DFT results

Ni3Si in Pm-3m, (211) surface, no spin / r2SCAN / surface energy σ 2.46 J/m²
tetragonal Ba<sub>6</sub>Al<sub>2</sub>O<sub>8</sub>(O<sub>2</sub>) in I4/m / DD-r²SCANH with spin-orbit coupling / difference between the lowest direct and fundamental band gaps (E<sub>dir</sub> − E<sub>g</sub>) in DD-r2SCANH 0.22 eV
orthorhombic Zr<sub>3</sub>BeP<sub>2</sub> (103) in Pnma / r²SCAN+rVV10 / WF 4.06 eV
monoclinic Sr<sub>3</sub>Ga<sub>2</sub>O<sub>6</sub> (010) in P2<sub>1</sub>/c / r2SCAN / surface energy σ 0.79 J/m²
orthorhombic CdSiN<sub>2</sub> in Pmc2<sub>1</sub> / r2SCAN / shear elastic modulus 85 GPa / elastic modulus (E) 221 GPa
orthorhombic La<sub>2</sub>CoGaO<sub>6</sub> in Pmma / r²SCAN+rVV10 / ρ 7.42 g/cm³ / formation energy ΔE<sub>cp</sub> relative to the most competing phases -7 meV/atom / atomisation energy per atom 6.20 eV per atom
monoclinic Mg<sub>5</sub>ZnO<sub>6</sub> in C2/m / r2SCAN / ρ 4.18 g/cm³ / formation energy ΔE<sub>cp</sub> relative to the most competing phases 15 meV/atom / atomisation energy per atom 4.99 eV per atom
tetragonal RhZn<sub>15</sub>Sn<sub>16</sub>Sb<sub>32</sub> in P-4 / HSEsol / net magnetic moment μ 0.00 μ_B/atom
Rb2AgAsS4 in P-1 / an optimally tuned hybrid (PBE-based) / optimally tuned short-range exact-exchange fraction 34.3 % / spread of the Wannier function used for tuning 2.93 Å²
triclinic Hg<sub>7</sub>Cd<sub>8</sub>OsTe<sub>8</sub>Se<sub>8</sub> in P1 / r²SCAN+rVV10 / bulk elastic modulus 46 GPa
tetragonal ordered Sc<sub>4.5</sub>In<sub>1.5</sub>N in P4/mmm / r²SCAN+rVV10 / formation enthalpy -1.03 eV per atom
monoclinic Zr<sub>2</sub>Ni<sub>6</sub>Cu (20-1) in C2/m / the study of adsorption in BEEF-vdW (on RPBE's structures) / BEEF-vdW uncertainty in the adsorption energy of OH 0.28 eV
monoclinic Hf<sub>4</sub>ON in P2<sub>1</sub>/c / r2SCAN / theoretical electronic band gap 0.00 eV
triclinic Ba<sub>7</sub>PdAl<sub>16</sub>O<sub>32</sub> in P1 / r²SCAN0 / formation enthalpy -3.25 eV per atom
orthorhombic Gd<sub>2</sub>Ni<sub>2</sub>Zn (010) in Immm / r2SCAN / surface energy σ 1.34 J/m²
monoclinic V<sub>5</sub>C<sub>2</sub> (13-1) in C2/m / r2SCAN / surface energy σ 2.98 J/m²
Nb3Ni in Pm-3n / r2SCAN / shear elastic modulus 85 GPa / elastic modulus (E) 221 GPa
tetragonal HfNi<sub>2</sub>Si<sub>3</sub> (001) in I4/mmm, slab: large / the study of adsorption in BEEF-vdW (on RPBE's structures) / σ<sub>BEEF</sub>-vdW(ΔE<sub>ads</sub>(H)) 0.08 eV
monoclinic Mn<sub>2</sub>Fe<sub>3</sub>Ga<sub>3</sub> in Cm, elements: metals / r2SCAN / formation energy E<sub>f</sub> of the most favorable swap defect between two different elements 0.02 eV
rhombohedral Sr<sub>2</sub>Te (10-17) in R-3m / r²SCAN+rVV10 / WF 2.75 eV
Nb<sub>5</sub>SiB<sub>2</sub> T2 phase (114) / r2SCAN / surface energy σ 2.83 J/m²
tetragonal Fe<sub>4</sub>AlSi<sub>3</sub> in P4/mmm, O in an interstitial position (O<sub>i</sub>) / r2SCAN / O binding energy (one added atom) -0.17 eV / volume change on inserting one O atom 9.4 Å³ / net cell magnetic moment change ΔM for one added O atom 0.89 μ_B
tetragonal ZnBeGe<sub>2</sub>N<sub>4</sub> in I-4, P in an interstitial position (P<sub>i</sub>) / r2SCAN (remark: with one N atom pushed out of its site, with the framework broken) / P binding energy (one added atom) -6.64 eV
Bi4Te5S in Cm / HSE06+D3 / theoretical direct gap E<sub>g</sub>^dir 0.63 eV / bandgap calculated with spin–orbit coupling (SOC) 0.00 eV / ρ 8.01 g/cm³ / formation energy ΔE<sub>cp</sub> relative to the most competing phases 31 meV/atom
Ba8Ti3Nb4O24 in P3m1 / HSE06 / theoretical direct gap E<sub>g</sub>^dir 3.64 eV / ρ 6.08 g/cm³ / formation energy ΔE<sub>cp</sub> relative to the most competing phases 17 meV/atom
tetragonal Sc<sub>4</sub>AgIn<sub>3</sub> in P4/mmm, neutral Sc-site vacancy (VSc) / r2SCAN / change in total supercell magnetisation on introducing a vacancy 1.32 μ_B
tetragonal ordered BeGe<sub>0.5</sub>Si<sub>0.5</sub>N<sub>2</sub> (112) in I-4 / r²SCAN+rVV10 (remark: may be polar) / surface energy σ 3.36 J/m²
tetragonal Nd<sub>2</sub>Ti<sub>2</sub>O<sub>5</sub>Se<sub>2</sub> in I4/mmm / r²SCAN+rVV10 (remark: 4f levels left out) / theoretical electronic band gap 0.53 eV
DyPdAl in Pnma / r2SCAN / ρ 8.35 g/cm³ / formation energy ΔE<sub>cp</sub> relative to the most competing phases -50 meV/atom / D(E<sub>F</sub>) 0.42 per eV per atom
CaLaGa3OS6 in Cmm2 / r2SCAN / stabilisation energy of the self-trapped hole relative to the delocalised hole 0.266 eV / self-trapped hole level depth 0.81 eV
cubic LiPd<sub>6</sub>Pt in Fm-3m / r2SCAN / shear elastic modulus 59 GPa / elastic modulus (E) 158 GPa
TbPt2Cu3 in P6/mmm, (21-31) surface / r2SCAN / WF 4.27 eV